First-principles data

Task: estimate the rev-vdW-DF2 result for TiCl4 on a (2×2)-O overlayer at hcp hollows on Ru(0001), θ_O = 1/4 ML (molecularly adsorbed at 0.99 per nm²) (remark: not checked against measurements; partly dissociated, with a bond stretched by over 18%; at best metastable, as a reacted form is lower in r2SCAN+rVV10; a bond of the surface opens).
Answer: binding energy to the surface (negative if bound) -2.47 eV

Task: estimate the RPA+rSE@PBEsol//r2SCAN+rVV10 result for α-quartz SiO2(0001) (9.7 geminal silanols per nm²) with adsorbed MoOCl4 (molecularly adsorbed at 0.70 per nm²) (remark: not checked against measurements).
Answer: binding energy to the surface (negative if bound) -0.83 eV

Task: estimate the r2SCAN+rVV10 result for W(CO)6 on O-terminated TiN(111), with a full O layer occupying the next N layer's sites (molecularly adsorbed at 1.08 per nm²) (remark: not checked against measurements; an idealized termination).
Answer: binding energy to the surface (negative if bound) -0.47 eV

Q: What does rev-vdW-DF2 give for surface-bound SiO on silicon-terminated tetragonal WSi2(112) (remark: this method missed its lab check)?
A: The ΔE_ads (negative for stable adsorption) is -2.45 eV and the E_form (ref. H2O(g), SiH4(g), H2(g)) is -1.14 eV.

Task: estimate the ωB97M-V//r2SCAN+rVV10 result for SiH3(NMe2) adsorbed on a free monolayer of h-BN (molecularly adsorbed at 0.74 per nm²) (remark: not checked against measurements).
Answer: binding energy to the surface (negative if bound) -0.52 eV

Q: What does r2SCAN+rVV10 give for WCl5 at the mono-H-terminated Si(111) surface, one H per topmost Si (molecularly adsorbed at 0.87 per nm²) (remark: not checked against measurements)?
A: The binding energy to the surface (negative if bound) is -0.39 eV.

Q: What does r2SCAN+rVV10 give for SiH2(NHtBu)2 adsorbed on a free monolayer of MoS2 (molecularly adsorbed at 0.72 per nm²) (remark: not checked against measurements)?
A: The binding energy to the surface (negative if bound) is -0.65 eV.

Q: What does ωB97M-V//r2SCAN+rVV10 give for NO adsorbed on 4H-SiC(0001), with one OH on each top Si atom (coverage 1.02 per nm², intact) (remark: not checked against measurements; an idealized termination)?
A: The binding energy to the surface (negative if bound) is -0.15 eV.

Task: estimate the RPBE-D3//r2SCAN+rVV10 result for Ni(MeCp)2 adsorbed on hydroxylated α-Al2O3(0001), with 15.3 bridging OH per nm² (molecularly adsorbed at 0.73 per nm²) (remark: not checked against measurements).
Answer: binding energy to the surface (negative if bound) -0.85 eV

Task: estimate the r2SCAN+rVV10//rev-vdW-DF2 result for SiCl2I2 adsorbate on CoSi2(111), Si-terminated (remark: the same calculation in rev-vdW-DF2 missed its lab check).
Answer: ΔE_ads (negative for stable adsorption) -0.59 eV and E_f (vs. HCl(g), SiH4(g), HI(g), H2(g)) -3.57 eV

Task: estimate the HSE06-D3//r2SCAN+rVV10 result for MoCl5 adsorbed on hydroxylated rutile SnO2(110), with 4.7 terminal OH and 4.7 bridging OH per nm² (coverage 0.78 per nm², intact) (remark: not checked against measurements; depends on the slab's thickness).
Answer: binding energy to the surface (negative if bound) -1.43 eV

Task: estimate the RPA@PBEsol//r2SCAN+rVV10 result for atomic O adsorbed on fluorinated monoclinic HfO2(-111), with 18.3 F per nm² (coverage of 0.76 nm⁻²) (remark: not checked against measurements; the surface is metastable, as it has a lower form; a bond of the surface opens).
Answer: binding energy to the surface (negative if bound) -1.30 eV